Relaxed structures from a DFT study of interstitial H near the interface of Al2O3 on In-terminated InP(001)

They can include metastable forms and reference structures, such as a clean host or a free molecule. Learned potentials proposed many of the starting structures, and made any amorphous part.

A periodic cell (Al58H3In56O98P48, charge +1), relaxed in r2SCAN:
263
Lattice="11.8136 0 0 0 11.8136 0 0.3338 0.4991 31.6408" pbc="T T T"
In 0.502 0.126 0.055
In 8.991 3.015 0.106
O 7.862 10.896 0.092
In 0.026 5.884 0.188
In 2.865 3.128 0.254
In 6.016 0.101 0.382
In 2.951 9.076 0.995
In 8.878 9.377 1.011
P 4.529 4.737 1.51
P 7.417 1.779 1.687
P 10.29 4.578 1.701
P 7.396 7.476 1.691
P 1.534 1.667 1.846
P 1.362 7.389 1.825
P 10.674 10.833 1.926
P 4.569 10.632 2.013
In 5.916 3.281 3.135
In 8.952 0.351 3.25
In 11.831 3.163 3.226
In 3.083 6.051 3.209
In 8.889 6.097 3.247
In 6.017 8.98 3.328
In 0.045 9.098 3.342
In 3.002 0.301 3.401
P 4.561 1.779 4.729
P 1.564 4.611 4.681
P 7.407 4.647 4.716
P 4.459 7.572 4.74
P 10.378 7.567 4.726
P 7.513 10.56 4.676
P 10.38 1.771 4.789
P 1.576 10.534 4.794
In 6.012 0.224 6.175
In 11.866 0.228 6.212
In 3.027 3.18 6.222
In 8.891 3.219 6.25
In 0.101 6.112 6.181
In 5.967 6.122 6.225
In 8.937 9.085 6.213
In 3.043 9.077 6.268
P 1.545 1.7 7.678
P 7.448 1.696 7.696
P 4.489 4.657 7.695
P 10.412 4.679 7.681
P 1.54 7.596 7.688
P 7.441 7.623 7.676
P 4.528 10.582 7.679
P 10.402 10.559 7.684
In 3.024 0.229 9.164
In 8.934 0.224 9.175
In 5.969 3.182 9.172
In 11.876 3.179 9.161
In 3.019 6.129 9.174
In 8.938 6.16 9.158
In 5.977 9.096 9.177
In 11.873 9.081 9.165
P 4.487 1.716 10.639
P 10.414 1.698 10.643
P 1.518 4.679 10.634
P 7.458 4.679 10.62
P 4.507 7.594 10.637
P 1.522 10.575 10.626
P 7.456 10.563 10.645
P 10.41 7.61 10.654
In 5.997 0.262 12.108
In 2.997 3.205 12.095
In 8.945 3.213 12.093
In 6 6.141 12.142
In 2.978 9.056 12.065
In 8.922 9.077 12.125
In 11.87 0.219 12.158
In 11.872 6.134 12.16
P 4.475 10.54 13.467
P 1.507 1.777 13.586
P 7.471 1.768 13.565
P 10.404 4.641 13.634
P 4.49 4.654 13.578
P 1.525 7.638 13.624
P 7.503 7.583 13.64
P 10.358 10.551 13.619
In 3.041 0.243 14.902
In 3.01 6.117 15.048
In 5.996 9.168 14.967
In 8.922 0.297 15.069
In 5.948 3.177 15.072
In 11.773 9.027 15.125
In 11.845 3.186 15.18
In 8.957 6.074 15.175
P 4.635 1.473 16.446
P 4.613 7.586 16.439
P 1.42 10.74 16.363
P 7.282 10.768 16.463
P 7.43 4.573 16.639
P 1.565 4.701 16.587
P 10.407 1.643 16.663
P 10.492 7.45 16.742
In 2.973 9.118 17.451
In 8.816 9.121 17.545
In 3.032 2.929 17.649
In 6.321 6.431 17.962
In 0.331 0.416 18.183
In 8.837 2.985 18.17
O 1.479 7.957 18.352
In 6.025 0.349 18.455
In 0.473 6.163 18.454
O 7.286 8.113 18.6
O 1.488 2.029 18.78
O 7.752 1.405 19.143
O 4.409 3.316 19.154
H 9.599 4.061 19.29
O 2.637 10.159 19.302
O 8.585 10.25 19.359
O 3.324 5.987 19.666
Al 1.275 9.004 19.736
O 4.282 0.682 19.753
O 5.593 10.246 19.799
O 0.657 4.598 19.907
Al 7.103 9.301 19.913
Al 4.549 4.824 19.992
O 6.026 5.826 19.966
O 11.375 9.343 19.973
O 11.507 11.788 20.107
Al 1.074 2.919 20.232
Al 10.06 10.663 20.32
Al 3.936 10.845 20.316
O 11.688 6.95 20.624
Al 4.329 2.232 20.737
Al 7.914 1.423 20.951
O 11.359 2.473 21
O 6.199 2.179 21.122
Al 3.03 6.806 21.14
O 2.222 8.33 21.09
O 2.542 2.932 21.229
O 9.479 0.457 21.334
Al 0.389 5.499 21.393
O 7.108 8.24 21.382
Al 6.144 6.721 21.533
Al 10.916 8.34 21.488
O 4.697 4.021 21.586
O 9.525 9.554 21.609
O 8.476 3.068 21.692
Al 11.321 0.803 21.791
O 3.136 10.647 21.985
Al 10.203 3.267 22.122
Al 6.637 3.681 22.114
O 2.053 5.65 22.137
O 4.482 6.91 22.141
O 7.249 11.958 22.136
O 4.217 1.178 22.338
O 10.867 4.895 22.402
O 1.185 0.907 22.546
Al 3.008 4.075 22.587
O 6.858 5.444 22.551
O 9.814 7.393 22.639
Al 2.112 9.254 22.616
Al 8.419 8.574 22.673
O 0.292 9.066 22.662
Al 5.894 1.079 22.797
Al 8.892 11.528 23.008
Al 2.801 12.134 22.988
O 10.786 11.482 23.223
O 10.91 2.315 23.445
O 6.429 2.688 23.569
Al 10.183 6.022 23.652
O 1.552 3.731 23.775
O 2.821 8.098 23.789
Al 0.971 2.048 23.944
O 4.075 4.748 23.88
O 8.481 9.989 23.858
Al 3.756 6.562 23.97
O 7.548 7.706 24.019
Al 11.716 10.225 23.962
O 8.745 1.126 24.159
Al 7.155 6.017 24.244
O 1.729 10.334 24.234
O 8.86 5.194 24.448
O 2.729 1.223 24.539
O 6.068 0.444 24.575
O 11.644 6.349 24.632
Al 7.241 1.753 24.799
Al 1.123 5.101 24.89
O 5.247 6.838 24.869
Al 10.22 1.657 25.084
Al 2.34 8.978 25.249
Al 8.113 8.956 25.277
O 12.005 1.463 25.412
Al 4.961 4.557 25.393
O 6.705 4.771 25.43
O 2.55 5.958 25.426
O 10.937 9.561 25.393
O 6.304 9.566 25.577
O 9.386 7.588 25.759
Al 8.435 4.136 25.896
Al 11.303 7.769 25.887
Al 3.649 1.385 26.042
O 10.133 3.329 25.995
Al 5.347 8.169 26.046
Al 6.029 11.244 26.032
O 4.554 2.959 26.133
O 7.741 2.506 26.258
O 1.188 8.314 26.388
O 3.672 8.753 26.366
O 9.684 0.483 26.484
O 0.98 4.286 26.482
O 4.518 11.801 26.735
Al 10.213 10.532 26.832
O 8.533 9.731 26.885
Al 0.718 0.998 26.978
O 4.439 5.31 27.032
Al 2.548 5.092 27.188
Al 9.264 6.649 27.237
O 6.514 7.461 27.245
O 12.024 11.194 27.191
O 2.36 1.431 27.302
Al 11.345 3.614 27.255
O 11.033 6.585 27.268
O 8.6 5.048 27.445
O 6.895 12.073 27.39
Al 8.374 1.286 27.577
Al 2.544 8.07 27.737
Al 4.768 3.623 27.893
O 11.536 2.021 28.069
O 1.84 6.432 28.175
Al 7.582 8.866 28.223
Al 5.51 6.31 28.255
O 10.799 9.415 28.335
O 3.029 3.779 28.41
O 4.104 7.524 28.531
Al 5.347 12.12 28.507
O 4.855 2.042 28.614
O 6.122 4.607 28.648
Al 11.991 6.18 28.645
O 6.015 9.698 28.604
O 8.796 7.488 28.66
Al 0.387 10.376 28.706
O 8.561 2.666 28.768
O 1.951 9.505 28.844
Al 3.054 1.869 28.924
Al 7.854 4.239 28.899
O 11.625 4.45 28.857
O 9.19 12.107 29.022
O 3.65 11.908 29.333
Al 10.635 1.206 29.398
Al 5.123 8.545 29.549
Al 9.958 8.485 29.59
O 8.408 9.538 29.742
O 6.088 7.092 29.909
O 11.792 11.703 29.859
O 11.361 7.078 30.001
Al 2.971 10.473 29.967
Al 8.011 11.215 29.983
O 6.413 12.023 29.993
Al 0.589 3.43 30.111
O 1.777 2.114 30.172
O 8.12 4.823 30.599
O 10.935 2.447 30.721
O 4.127 9.348 30.705
H 4.421 2.715 31.017
O 1.386 4.643 31.148
O 10.528 9.105 31.2
H 11.46 9.232 31.401
O 2.043 10.771 31.432
In 6.784 6.19 31.604

A periodic cell (Al58H3In56O98P48, charge -1), relaxed in r2SCAN:
263
Lattice="11.8136 0 0 0 11.8136 0 0.3338 0.4991 31.6408" pbc="T T T"
O 7.914 10.83 0.075
In 9.029 3.128 0.19
In 11.456 6.281 0.208
In 6.092 0.048 0.393
In 2.702 3.418 0.417
In 8.602 9.015 0.876
In 2.943 9.072 0.985
H 10.774 11.147 1.116
P 7.335 1.863 1.676
P 4.304 4.958 1.662
P 1.358 1.674 1.829
P 10.216 4.714 1.792
P 6.944 7.464 1.85
P 1.289 7.467 1.863
P 4.506 10.699 2.012
P 10.173 10.495 2.223
In 5.728 3.398 3.064
In 11.695 3.226 3.244
In 8.639 6.177 3.228
In 8.675 0.408 3.335
In 2.895 0.345 3.357
In 2.85 6.056 3.356
In 11.84 9.038 3.43
In 5.907 9.093 3.463
P 4.423 1.841 4.728
P 7.25 4.665 4.747
P 10.238 1.798 4.795
P 1.34 4.634 4.829
P 10.214 7.59 4.768
P 4.279 7.651 4.824
P 1.472 10.606 4.827
P 7.33 10.671 4.872
In 11.738 0.282 6.217
In 2.904 3.219 6.244
In 8.75 3.256 6.249
In 5.82 6.179 6.218
In 5.82 0.338 6.265
In 11.698 6.149 6.262
In 2.902 9.134 6.33
In 8.822 9.137 6.252
P 1.427 1.734 7.719
P 4.375 4.698 7.731
P 1.388 7.637 7.739
P 7.32 7.654 7.708
P 10.3 10.609 7.727
P 7.323 1.767 7.765
P 10.242 4.69 7.761
P 4.382 10.639 7.763
In 2.894 0.283 9.217
In 8.824 0.274 9.188
In 11.767 3.216 9.181
In 5.861 3.257 9.214
In 2.902 6.176 9.178
In 8.798 6.204 9.199
In 5.871 9.14 9.188
In 11.76 9.133 9.204
P 10.32 1.728 10.679
P 4.393 1.761 10.679
P 1.423 4.714 10.661
P 7.353 4.725 10.692
P 4.411 7.626 10.659
P 10.307 7.644 10.69
P 1.417 10.61 10.685
P 7.366 10.596 10.672
In 5.919 0.305 12.117
In 2.912 3.254 12.112
In 8.871 3.254 12.112
In 2.902 9.093 12.079
In 8.838 9.121 12.143
In 11.778 0.261 12.189
In 5.905 6.198 12.174
In 11.788 6.174 12.17
P 4.412 10.569 13.484
P 1.441 1.81 13.608
P 7.412 1.795 13.583
P 4.418 4.686 13.605
P 1.461 7.664 13.641
P 10.346 4.669 13.659
P 7.441 7.618 13.67
P 10.284 10.58 13.654
In 2.987 0.282 14.905
In 5.947 9.211 14.973
In 8.874 0.346 15.09
In 5.896 3.209 15.071
In 2.951 6.153 15.062
In 11.723 9.056 15.129
In 11.802 3.224 15.194
In 8.904 6.102 15.187
P 4.617 1.482 16.437
P 4.585 7.61 16.434
P 1.378 10.763 16.369
P 7.257 10.788 16.479
P 7.386 4.591 16.647
P 1.537 4.72 16.606
P 10.382 1.676 16.681
P 10.466 7.462 16.748
In 2.952 9.148 17.425
In 8.807 9.143 17.537
In 3.042 2.958 17.64
In 6.294 6.466 17.956
In 0.315 0.443 18.187
In 8.823 3.028 18.178
O 1.493 7.955 18.345
In 6.046 0.362 18.445
In 0.447 6.182 18.465
O 7.285 8.13 18.596
O 1.516 2.029 18.764
O 7.794 1.399 19.128
O 4.451 3.304 19.132
H 9.588 4.128 19.277
O 2.67 10.152 19.296
O 8.627 10.244 19.366
O 3.398 5.981 19.648
O 4.31 0.669 19.727
Al 1.316 8.997 19.736
O 5.628 10.241 19.814
O 0.717 4.595 19.896
Al 7.136 9.305 19.925
Al 4.61 4.806 19.979
O 6.085 5.811 19.953
O 11.418 9.332 19.981
O 11.556 11.776 20.114
Al 1.12 2.913 20.221
Al 10.109 10.659 20.326
Al 3.976 10.833 20.306
O 11.731 6.937 20.616
Al 4.372 2.213 20.72
Al 7.964 1.395 20.939
O 11.397 2.462 20.957
O 6.248 2.15 21.096
Al 3.094 6.79 21.126
O 2.266 8.306 21.078
O 2.596 2.917 21.207
O 9.528 0.44 21.329
Al 0.453 5.486 21.385
O 7.163 8.225 21.376
Al 6.205 6.703 21.522
Al 10.967 8.335 21.49
O 4.755 3.991 21.563
O 9.57 9.553 21.615
O 8.528 3.044 21.67
Al 11.367 0.812 21.817
O 3.193 10.612 21.969
Al 10.257 3.25 22.101
Al 6.689 3.65 22.099
O 2.118 5.63 22.116
O 4.544 6.894 22.124
O 7.293 11.912 22.1
O 4.268 1.136 22.305
O 10.933 4.871 22.381
O 1.255 0.878 22.521
O 6.912 5.415 22.522
Al 3.069 4.053 22.572
O 9.87 7.376 22.611
Al 2.165 9.227 22.609
Al 8.472 8.554 22.674
O 0.346 9.048 22.667
Al 5.943 1.033 22.773
Al 8.941 11.482 22.992
Al 2.859 12.09 22.978
O 10.837 11.449 23.222
O 10.986 2.235 23.372
O 6.478 2.64 23.54
Al 10.259 6.015 23.631
O 1.616 3.699 23.743
O 2.89 8.077 23.771
Al 1.066 2.005 23.938
O 4.155 4.718 23.851
O 8.534 9.958 23.862
Al 3.828 6.538 23.968
O 7.612 7.674 24.001
Al 11.781 10.212 23.979
O 8.79 1.101 24.11
Al 7.231 5.986 24.215
O 1.806 10.326 24.211
O 8.935 5.149 24.358
O 6.116 0.393 24.54
O 2.805 1.213 24.508
O 11.745 6.331 24.569
Al 7.285 1.706 24.778
Al 1.203 5.073 24.866
O 5.325 6.806 24.855
Al 10.301 1.567 25.026
Al 2.428 8.97 25.235
Al 8.179 8.913 25.289
O 0.27 1.351 25.364
Al 5.058 4.523 25.36
O 6.803 4.711 25.363
O 2.644 5.922 25.388
O 11.02 9.532 25.408
O 6.366 9.523 25.563
O 9.481 7.537 25.695
Al 8.552 4.071 25.788
Al 11.404 7.742 25.848
O 10.243 3.262 25.863
Al 3.704 1.37 26.03
Al 6.054 11.194 26.004
O 4.659 2.917 26.088
Al 5.424 8.123 26.067
O 7.827 2.457 26.222
O 3.757 8.751 26.339
O 1.069 4.247 26.434
O 1.28 8.289 26.352
O 9.75 12.195 26.395
O 4.553 11.769 26.708
O 8.611 9.66 26.896
Al 10.289 10.467 26.901
Al 0.761 0.95 26.98
O 4.581 5.28 26.999
Al 2.668 5.067 27.147
Al 11.409 3.577 27.192
Al 9.383 6.613 27.197
O 11.15 6.552 27.189
O 6.646 7.404 27.189
O 12.083 11.146 27.241
O 2.408 1.434 27.269
O 8.788 4.974 27.306
O 6.928 12.035 27.333
Al 8.465 1.143 27.477
Al 2.631 8.065 27.732
Al 4.918 3.596 27.85
O 11.55 1.987 27.986
O 1.958 6.402 28.106
Al 5.682 6.253 28.242
Al 7.674 8.78 28.25
O 3.166 3.772 28.332
O 6.358 4.504 28.525
O 4.213 7.501 28.465
O 10.824 9.422 28.456
Al 5.394 12.111 28.5
O 4.933 2.027 28.592
O 8.913 2.517 28.604
Al 12.113 6.144 28.574
O 8.897 7.431 28.62
O 6.103 9.617 28.613
Al 8.126 4.1 28.743
O 11.694 4.434 28.77
O 2.008 9.506 28.827
Al 0.407 10.392 28.809
Al 3.111 1.943 28.884
O 9.215 11.974 28.937
Al 10.489 1.361 29.325
O 3.692 11.926 29.314
Al 5.209 8.456 29.574
Al 10.024 8.36 29.692
O 11.515 7.133 29.83
O 8.453 9.456 29.791
O 6.183 6.999 29.858
Al 3.061 10.453 29.932
O 11.736 11.787 29.871
O 1.767 2.223 30.041
Al 8.051 11.141 29.964
O 6.468 11.993 29.971
Al 0.546 3.531 30.157
O 8.624 4.725 30.276
O 10.931 2.498 30.715
O 4.178 9.307 30.693
H 4.168 3.015 31.037
O 1.216 4.763 31.216
In 1.039 0.782 31.449
O 2.1 10.818 31.363
In 7.005 5.882 31.517
O 10.3 8.405 31.469

A periodic cell (Al58H3In56O98P48, charge -1), relaxed in r2SCAN:
263
Lattice="11.8136 0 0 0 11.8136 0 0.3338 0.4991 31.6408" pbc="T T T"
In 0.508 0.127 0.081
O 7.992 10.894 0.095
In 9.12 3.203 0.154
In 2.825 3.301 0.221
In 6.166 0.107 0.429
In 9.106 9.298 0.867
In 2.943 9.1 1.044
P 4.545 4.809 1.569
P 10.519 4.849 1.567
P 7.514 1.875 1.682
P 7.454 7.546 1.688
P 1.599 1.725 1.827
P 4.618 10.685 2.002
P 10.728 10.848 1.955
P 1.397 7.537 2.116
In 0.096 3.311 3.114
In 5.974 3.348 3.13
In 9.027 0.408 3.216
In 8.996 6.145 3.175
In 3.154 6.169 3.293
In 6.092 9.051 3.296
In 3.065 0.383 3.377
In 0.143 9.242 3.486
P 4.619 1.85 4.743
P 10.458 1.891 4.731
P 1.618 4.672 4.709
P 7.487 4.731 4.701
P 7.569 10.642 4.68
P 4.569 7.674 4.802
P 10.4 7.652 4.755
P 1.659 10.702 4.897
In 6.065 0.289 6.165
In 0.09 0.383 6.221
In 3.075 3.243 6.222
In 8.951 3.285 6.211
In 0.135 6.183 6.161
In 6.06 6.192 6.227
In 8.97 9.159 6.216
In 3.107 9.159 6.282
P 1.596 1.797 7.73
P 7.505 1.769 7.694
P 4.551 4.726 7.697
P 10.455 4.742 7.691
P 1.585 7.664 7.692
P 7.498 7.696 7.718
P 4.588 10.66 7.714
P 10.45 10.652 7.681
In 0.097 9.153 9.144
In 3.064 0.291 9.172
In 8.972 0.289 9.169
In 6.015 3.241 9.161
In 0.097 3.261 9.179
In 3.062 6.189 9.158
In 8.988 6.216 9.164
In 6.017 9.156 9.191
P 7.497 4.735 10.633
P 1.555 10.631 10.639
P 4.531 1.779 10.653
P 10.449 1.759 10.659
P 1.563 4.751 10.655
P 4.54 7.647 10.652
P 10.457 7.677 10.664
P 7.5 10.626 10.663
In 6.027 0.311 12.111
In 3.028 3.256 12.097
In 8.971 3.26 12.099
In 6.027 6.186 12.142
In 3 9.099 12.066
In 8.954 9.125 12.127
In 11.895 0.267 12.159
In 11.904 6.192 12.165
P 4.5 10.581 13.472
P 1.534 1.822 13.595
P 7.498 1.813 13.58
P 4.518 4.7 13.593
P 10.432 4.69 13.643
P 7.531 7.626 13.649
P 1.552 7.686 13.645
P 10.386 10.596 13.634
In 3.057 0.274 14.902
In 6.01 9.198 14.968
In 8.936 0.33 15.077
In 5.965 3.21 15.079
In 3.026 6.15 15.058
In 11.786 9.059 15.136
In 11.858 3.219 15.182
In 8.977 6.112 15.182
P 4.651 1.5 16.448
P 1.438 10.769 16.373
P 4.627 7.616 16.45
P 7.296 10.793 16.47
P 7.451 4.599 16.646
P 1.58 4.726 16.597
P 10.419 1.675 16.673
P 10.511 7.476 16.755
In 2.978 9.138 17.463
In 8.821 9.135 17.549
In 3.03 2.937 17.65
In 6.322 6.439 17.971
In 0.322 0.42 18.192
In 8.841 2.999 18.187
O 1.483 7.971 18.358
In 6.025 0.355 18.457
In 0.499 6.165 18.484
O 7.294 8.118 18.599
O 1.488 2.03 18.776
O 7.76 1.407 19.138
O 4.407 3.315 19.153
H 9.588 4.078 19.313
O 2.635 10.164 19.318
O 8.582 10.255 19.362
O 4.277 0.674 19.744
O 3.294 5.971 19.672
Al 1.274 9.011 19.749
O 5.589 10.24 19.802
O 0.648 4.579 19.916
Al 7.102 9.298 19.921
Al 4.533 4.819 20.001
O 6.004 5.829 19.965
O 11.37 9.328 19.981
O 11.506 11.774 20.112
Al 1.068 2.9 20.239
Al 10.058 10.653 20.331
Al 3.938 10.842 20.331
O 11.678 6.925 20.623
Al 4.327 2.222 20.737
Al 7.908 1.405 20.951
O 11.349 2.452 20.994
O 6.194 2.162 21.107
O 2.208 8.318 21.097
O 2.541 2.907 21.224
Al 3.008 6.788 21.154
O 9.472 0.436 21.331
Al 0.368 5.472 21.406
O 7.09 8.224 21.376
Al 6.128 6.706 21.547
Al 10.903 8.317 21.491
O 4.687 3.999 21.584
O 9.506 9.527 21.6
O 8.469 3.042 21.692
Al 11.311 0.792 21.818
O 3.133 10.622 21.995
Al 10.193 3.234 22.13
Al 6.624 3.654 22.122
O 2.035 5.624 22.14
O 4.464 6.882 22.139
O 7.234 11.923 22.106
O 4.215 1.145 22.324
O 10.839 4.865 22.399
O 1.183 0.878 22.543
O 6.84 5.417 22.547
Al 2.99 4.046 22.595
O 9.791 7.36 22.619
Al 2.096 9.233 22.636
Al 8.401 8.544 22.672
O 0.275 9.036 22.666
Al 5.888 1.035 22.798
Al 8.877 11.489 23.001
Al 2.798 12.112 22.989
O 10.772 11.435 23.209
O 10.908 2.252 23.428
O 6.416 2.643 23.56
O 1.526 3.693 23.75
Al 10.147 5.996 23.653
O 2.806 8.071 23.792
O 8.454 9.957 23.847
O 4.063 4.705 23.882
Al 0.972 2.001 23.965
Al 3.722 6.521 23.996
O 7.524 7.672 24
Al 11.694 10.188 23.979
O 8.732 1.097 24.126
O 1.707 10.297 24.244
Al 7.113 5.99 24.256
O 8.829 5.16 24.443
O 2.721 1.205 24.531
O 6.072 0.391 24.557
O 11.63 6.325 24.584
Al 7.232 1.708 24.793
Al 1.094 5.068 24.872
O 5.231 6.812 24.855
Al 10.199 1.596 25.09
Al 2.307 8.931 25.268
Al 8.078 8.925 25.278
O 11.988 1.368 25.404
Al 4.937 4.501 25.407
O 6.677 4.725 25.42
O 2.521 5.928 25.391
O 10.902 9.524 25.395
O 6.265 9.525 25.556
O 9.347 7.558 25.745
Al 8.42 4.096 25.901
Al 11.269 7.724 25.881
O 10.124 3.279 25.965
Al 6.008 11.203 26.033
Al 3.624 1.338 26.059
O 4.539 2.905 26.133
Al 5.303 8.137 26.051
O 7.73 2.464 26.239
O 0.976 4.208 26.429
O 1.143 8.273 26.387
O 3.63 8.699 26.382
O 9.642 0.425 26.453
O 4.491 11.747 26.706
O 8.482 9.711 26.874
Al 10.179 10.478 26.873
Al 0.679 0.904 26.994
O 4.398 5.267 27.023
Al 11.35 3.526 27.23
Al 2.513 5.032 27.187
O 10.999 6.462 27.168
Al 9.235 6.611 27.235
O 6.436 7.43 27.243
O 2.323 1.361 27.294
O 11.969 11.116 27.254
O 8.562 5.01 27.439
O 6.867 12.039 27.386
Al 8.353 1.248 27.581
Al 2.484 8.028 27.78
Al 4.74 3.573 27.91
O 11.469 1.927 28.029
O 1.773 6.375 28.127
Al 7.541 8.856 28.232
Al 5.463 6.282 28.272
O 2.999 3.714 28.382
O 10.727 9.342 28.36
Al 5.349 12.05 28.545
O 4.832 1.98 28.607
O 6.083 4.578 28.647
Al 11.919 6.073 28.596
O 4.047 7.481 28.559
O 8.689 7.479 28.602
O 5.953 9.681 28.594
O 8.494 2.636 28.747
O 11.665 4.336 28.802
Al 12.111 10.305 28.801
Al 3.026 1.799 28.926
Al 7.82 4.216 28.919
O 1.906 9.486 28.856
O 9.186 12.08 28.994
O 3.65 11.843 29.318
Al 10.62 1.186 29.431
Al 9.907 8.35 29.637
Al 5.076 8.517 29.564
O 10.988 6.833 29.804
O 8.373 9.509 29.758
O 6.053 7.072 29.917
O 11.724 11.658 29.922
Al 2.944 10.433 29.988
Al 8.046 11.193 30.005
O 6.442 11.987 30.028
O 1.719 2.018 30.124
Al 0.605 3.412 30.149
O 8.092 4.825 30.607
O 10.912 2.453 30.722
H 1.788 7.446 30.725
O 4.112 9.327 30.738
H 4.364 2.968 30.906
O 1.348 4.593 31.179
O 10.639 8.754 31.24
O 2.087 10.816 31.462
In 6.797 6.237 31.635
In 12.133 7.082 31.599
